DFT results

Calculations on a single Rh adatom on Ir(111) with r2SCAN+rVV10 yield a distance to the nearest Ir atom (at its lowest site) of 2.48 Å, a height above the clean surface's outermost atom (at its lowest site) of 1.90 Å, a Bader charge (at its lowest site) of 0.10 e, a magnitude of its Hirshfeld spin moment (at its lowest site) of 0.59 μB and an energy in the hcp hollow less that in the fcc hollow of -0.016 eV.